Compound, Symmetry, System, Method, Remark, Result
monoclinic HfO2, -, "titanium in an interstitial position, charge +3, spin 1/2, about C1 symmetry, nucleus: Ti with 6 O at 1.89 to 2.67 Å and 2 Hf at 2.57 to 2.69 Å, part of the defect and with the most spin", r2SCAN on HSE06 geometries, -, spin-up minus spin-down electron count in the atom's Voronoi cell 0.701 electrons
Si-I, -, "iron in an interstitial position next to hydrogen in an interstitial position, charge +2, spin 3/2, about Cs symmetry, nucleus: Si with 4 Si at 2.35 to 2.41 Å and 1 Fe at 2.77 Å, 2.77 Å from the atom with the most spin, mean of 2 alike", PBEsol on HSE06 geometries, -, spin-up minus spin-down electron count in the atom's Voronoi cell -0.001 electrons
4H-SiC, -, "missing carbon atom, 4H polytype, charge -1, spin 1/2, on the quasi-cubic site of C, about Cs symmetry, nucleus: Si with 3 C at 1.88 to 1.93 Å, with the most spin, mean of 2 alike", DD-PBE0 on HSE06 geometries, -, spin-up minus spin-down electron count in the atom's Voronoi cell 0.225 electrons
monoclinic ZrO2, P21/c, "N on O's site next to a vacancy of O, charge 0, spin 1/2, on the O site with 4 Zr at a mean 2.21 Å and the O site with 3 Zr at a mean 2.09 Å, about C1 symmetry, nucleus: Zr with 5 O at 2.09 to 2.18 Å and 1 N at 2.12 Å, 4.14 Å from the atom with the most spin", hybrid DFT (HSE06), -, spin-up minus spin-down electron count in the atom's Voronoi cell 0.172 electrons; spin-up minus spin-down s occupation in the atom's PAW sphere 0.011 electrons; PAW-sphere p spin population of the atom 0.004 electrons; d-orbital spin population in the atom's PAW sphere 0.059 electrons; Nf↑ − Nf↓ in the atom's PAW sphere 0.001 electrons
hexagonal La2O3, -, "oxygen divacancy, charge +1, spin 1/2, on the O site with 6 La at a mean 2.73 Å and the O site with 4 La at a mean 2.39 Å, about Cs symmetry, nucleus: La with 6 O at 2.33 to 2.76 Å, 3.75 Å from the atom with the most spin", r2SCAN on HSE06 geometries, -, spin-up minus spin-down electron count in the atom's Voronoi cell -0.058 electrons
low quartz (SiO2), -, "native oxygen interstitial, charge +1, spin 1/2, about C1 symmetry, nucleus: Si with 4 O at 1.58 to 1.77 Å, 2.65 Å from the atom with the most spin", hybrid DFT (HSE06), -, spin-up minus spin-down electron count in the atom's Voronoi cell -0.003 electrons; spin-up minus spin-down s occupation in the atom's PAW sphere -0.002 electrons; PAW-sphere p spin population of the atom -0.004 electrons; d-orbital spin population in the atom's PAW sphere -0.001 electrons
diamond-cubic Ge, Fd-3m, "boron-vacancy complex, at the measured lattice, charge 0, spin 1/2, about Cs symmetry, nucleus: Ge with 4 Ge at 2.45 to 2.46 Å, 4.09 Å from the atom with the most spin", DD-PBE0 on HSE06 geometries, sensitive to the k-mesh, spin-up minus spin-down electron count in the atom's Voronoi cell 0.035 electrons
zincblende SiGe, -, "carbon replacing silicon next to a missing silicon atom, an ordered alloy, charge -1, spin 1/2, about Cs symmetry, nucleus: Ge with 3 Si at 2.42 to 2.45 Å, 3.38 Å from the atom with the most spin", DD-PBE0 on HSE06 geometries, the ground state is unsure; may be spin-contaminated, spin-up minus spin-down electron count in the atom's Voronoi cell 0.043 electrons
β-Si3N4, -, "titanium in an interstitial position, charge +1, spin 3/2, about S6 symmetry, nucleus: Si with 4 N at 1.71 to 1.76 Å, 2.82 Å from the atom with the most spin, mean of 6 alike", DD-PBE0 on HSE06 geometries, -, spin-up minus spin-down electron count in the atom's Voronoi cell 0.028 electrons
C-type Y2O3, -, "missing oxygen atom, charge +1, spin 1/2, about C1 symmetry, nucleus: Y with 5 O at 2.21 to 2.31 Å, with the most spin", PBEsol on HSE06 geometries, -, spin-up minus spin-down electron count in the atom's Voronoi cell 0.208 electrons
HfZrO4, Pc, "La on Hf's site, polar orthorhombic phase, Hf and Zr in alternate (001) planes, charge +1, spin 1, about C1 symmetry, nucleus: Hf with 7 O at 2.02 to 2.25 Å, 7.2 Å from the atom with the most spin", DD-PBE0 on HSE06 geometries, "a lower, rearranged state exists; the defect's images may have set the spin's place", spin-up minus spin-down electron count in the atom's Voronoi cell -0.011 electrons
zincblende InP, F-43m, "native phosphorus interstitial, charge 0, spin 1/2, about Cs symmetry, nucleus: In with 5 P at 2.53 to 2.93 Å, 2.93 Å from the atom with the most spin, mean of 2 alike", hybrid DFT (HSE06), -, spin-up minus spin-down electron count in the atom's Voronoi cell 0.014 electrons; spin-up minus spin-down s occupation in the atom's PAW sphere -0.002 electrons; PAW-sphere p spin population of the atom -0.009 electrons; d-orbital spin population in the atom's PAW sphere 0.021 electrons